We ran r²SCAN on Mn2CoAl (F-43m, No. 216) and found that its enthalpy of formation is -0.29 eV per atom.
When Cs2Na (P42/mnm, No. 136) is calculated with r²SCAN, the enthalpy of formation is 0.08 eV per atom.
When Sr13Bi6O4 (Cm, No. 8) is calculated with r²SCAN, the enthalpy of formation is -1.79 eV per atom.
We ran r2SCAN+rVV10 on Sn4O5F6 (C2/m) and found that its enthalpy of formation is -2.26 eV per atom.